DFT results

| Formula | System | Theory | Remark | Result |
|---|---|---|---|---|
| a free-standing (111) film of 2 cation layers cut from rhombohedral (R3) HfO2 | indexed on a 5.1 × 5.1 × 5.1 Å cell, bare, faces named by its polarization as cut | r2SCAN+rVV10 | not checked against measurements; the film left that phase as it relaxed, and what it became depends on the search | effective coordination number in cation layer 1 (counted from the polarization's positive face) 6.9; effective coordination number in cation layer 2 (counted from the polarization's positive face) 6.9 |
| unsupported (101) nanosheet comprising 12 cationic layers of orthorhombic Pbcn-Hf0.5Zr0.5O2 | indices defined for lattice constants 4.9, 5.7, 5.2 Å, hafnium and zirconium occupying alternate planes, nothing adsorbed | r2SCAN+rVV10 | not checked against measurements | effective coordination number in cation layer 1 (counted from the face with the higher vacuum level) 5.6; effective coordination number in cation layer 2 (counted from the face with the higher vacuum level) 5.8; effective coordination number in cation layer 3 (counted from the face with the higher vacuum level) 5.7; effective coordination number in cation layer 4 (counted from the face with the higher vacuum level) 5.9; effective coordination number in cation layer 5 (counted from the face with the higher vacuum level) 5.8; effective coordination number in cation layer 6 (counted from the face with the higher vacuum level) 5.8 |
| free-standing ZrO2 slab (parent phase: tetragonal P42/nmc, orientation: (101), cation layers: 4) | Miller indices referred to a 3.6 × 3.6 × 5.2 Å cell, clean surface | r2SCAN+rVV10 | not checked against measurements | effective coordination number in cation layer 1 (counted from the surface, mean of both faces) 6.0; effective coordination number in cation layer 2 (counted from the surface, mean of both faces) 7.0 |